Calculated properties

We ran r2SCAN on the (110) surface of Y2Ag in I4/mmm and found that its adsorption energy of intact CH4 (r²SCAN) is -0.06 eV.
We ran r2SCAN on Eu5Pt2(100) in C2/c and found that its adsorption energy of intact CH4 (r²SCAN) is -0.10 eV.
When the (001) surface of LiErTe2 in P-421m is calculated with r2SCAN, the adsorption energy of intact CH4 (r²SCAN) is -0.27 eV.
We ran r2SCAN on Y4Ge3(211) in I-43d and found that its adsorption energy of intact CH4 (r²SCAN) is -0.29 eV.
We ran r2SCAN on Hf5Sn2(11-20) in R-3m and found that its adsorption energy of intact CH4 (r²SCAN) is -0.17 eV.
We ran r2SCAN on YZr2N3(10-1) in C2/m and found that its adsorption energy of intact CH4 (r²SCAN) is -0.14 eV.
When Ti3Ga4(11-3) in P2/m is calculated with r2SCAN, the adsorption energy of intact CH4 (r²SCAN) is -0.10 eV.
When CaIrZn2(101) in Pnma is calculated with r2SCAN, the adsorption energy of intact CH4 (r²SCAN) is -0.19 eV.
When Tb3Fe2Ni7(0001) in R-3m is calculated with r2SCAN, the adsorption energy of intact CH4 (r²SCAN) is -0.16 eV.
When Y3Te2(100) in Pnma is calculated with r2SCAN, the adsorption energy of intact CH4 (r²SCAN) is -0.21 eV.
We ran r2SCAN on Y2AgZn16(0001) in R3m and found that its adsorption energy of intact CH4 (r²SCAN) is -0.21 eV.
When the (0001) surface of K6PtSb2 in R-3m is calculated with r2SCAN, the adsorption energy of intact CH4 (r²SCAN) is -0.08 eV.